Calculated properties

## 4H-SiC, vanadium replacing Si complexed with a missing C atom, 4H polytype, charge 0, spin 1/2, on the hexagonal site of C and the hexagonal site of Si, about Cs symmetry, nucleus: C with 3 Si at 1.86 to 1.89 Å and 1 V at 2.05 Å, 2.05 Å from the atom with the most spin
hybrid DFT (HSE06) results
A_iso(¹³C): -18.0 MHz
b(¹³C) (where A∥ = a + 2b): -0.62 MHz
net unpaired spin inside the atomic Voronoi polyhedron: -0.018 electrons
integrated s spin density inside the atomic PAW sphere: -0.003 electrons
p-projected spin magnetization within the atom's PAW sphere: -0.016 electrons

## diamond (C), (B_C–Sn_C) defect complex, charge 0, spin 1/2, about C3v symmetry, nucleus: C with 4 C at 1.52 to 1.55 Å, 5.47 Å from the atom with the most spin, mean of 3 alike
DD-PBE0 on HSE06 geometries results
A_iso(¹³C): 4.02 MHz
b(¹³C) (where A∥ = a + 2b): 0.84 MHz
net unpaired spin inside the atomic Voronoi polyhedron: 0.005 electrons